Simulation summary

crystal  symmetry  case  method  d(Mg–C) for the 4 closest C atoms [angstrom]  Mg–C bond-stretching stiffness for each of the 4 C atoms closest to Mg [eV/Å²]
3C-SiC  No. 216  Mg-for-Si substitution, charge state -2  DFT-HSE06  2.06  7.8